Computed values

* CaNiAl, (010)-oriented film, about 8 Å thick (on the ordered crystal's own axes): HSEsol work function 3.0 eV
* Nb2VC2 in C2/m, no. 12, (001) slab, 5.5 Å film: r²SCAN work function 3.3 eV
* MoCo2Pt, (100) film, about 7 Å thick, with Rh for the outermost Co: LDA (remark: doubtful) work function 5.1 eV
* Mg4In3Ga2, (110)-oriented film, about 8 Å thick (on the ordered crystal's own axes), with Cd for the outermost In: r²SCAN work function 3.7 eV
* Ta2RuPt in C2/m, (001) surface, 14.5 Å film: r²SCAN work function 4.3 eV
* PdZrWSe6 in Cm, no. 8, atomically thin sheet, 2 layers: rVV10 (remark: doubtful) work function 5.5 eV
* YHf2Zr3N6 in C2/m, no. 12, (100) slab, 6.9 Å film: HSE06 work function 2.2 eV
* Ti6Bi2N, (0001)-oriented film, about 14 Å thick (on the ordered crystal's own axes), with Sc for the outermost Bi: BEEF-vdW work function 4.3 eV